Computed values

When AuCu₅Pt₄Ba₂ in Cmmm, No. 65 is calculated with PET-OMAD-S (machine-learned potential), the bulk modulus B0 is 111 GPa. We ran MEAM (force field) on Cu₅Ni₄ in I4/mmm, No. 139 and found that its bulk modulus B0 is 162 GPa.